First-principles data

DFT-PBEsol run on CsGeI₂Br (Pmmm, No. 47), ε_biax = -0.8% in the (001) plane finished: lattice constant a = 4.298 Å, lattice constant b = 5.417 Å, lattice constant c = 7.990 Å, density = 4.813 g/cm³, mean distance to the nearest neighbour = 3.071 Å, shortest distance from I to its first shell of neighbours = 2.994 Å
DFT-PBEsol run on Ni₄Cd₃Ge₃ (P2/m, No. 10), under 20 GPa pressure finished: lattice constant a = 4.923 Å, lattice constant b = 3.881 Å, lattice constant c = 7.111 Å, density = 9.653 g/cm³, mean distance to the nearest neighbour = 2.352 Å, shortest distance from Cd to its first shell of neighbours = 2.469 Å
PBE+U run on CsRbNi₂F₈ (P4/nmm, No. 129) finished: lattice constant a = 7.713 Å, lattice constant c = 6.340 Å
DFT-PBEsol run on LiNbCl₆ (R3̄, No. 148), uniaxially strained by -2.4% along [0001] finished: lattice constant a = 6.202 Å, lattice constant c = 16.34 Å, density = 2.860 g/cm³, mean distance to the nearest neighbour = 2.374 Å, shortest distance from Nb to its first shell of neighbours = 2.350 Å, longest distance from Nb to its first shell of neighbours = 2.350 Å
DFT-PBE run on Cd₆HgTe₇ (R3m, No. 160), uniaxially strained by +1.5% along [0001] finished: lattice constant a = 4.674 Å, lattice constant c = 81.58 Å, density = 5.708 g/cm³, mean distance to the nearest neighbour = 2.876 Å, shortest distance from Te to its first shell of neighbours = 2.873 Å, longest distance from Te to its first shell of neighbours = 2.897 Å
PBE+D3(BJ) run on MoSeTe (P6̄m2, No. 187), ε_biax = +2% in the (0001) plane finished: lattice constant a = 3.451 Å, lattice constant c = 13.10 Å, density = 7.438 g/cm³, mean distance to the nearest neighbour = 2.638 Å, shortest distance from Te to its first shell of neighbours = 2.709 Å, longest distance from Te to its first shell of neighbours = 2.709 Å
DFT-PBEsol run on LaVO₃ (Pm3̄m, No. 221) finished: lattice constant a = 3.839 Å, density = 6.981 g/cm³, mean distance to the nearest neighbour = 2.078 Å [experiment: a = 3.91 Å (perovskite)]
DFT-PBEsol run on Ge₅Si₃ (P3m1, No. 156) finished: lattice constant a = 3.943 Å, lattice constant c = 12.94 Å, density = 4.265 g/cm³, mean distance to the nearest neighbour = 2.406 Å, shortest distance from Ge to its first shell of neighbours = 2.396 Å, longest distance from Ge to its first shell of neighbours = 2.473 Å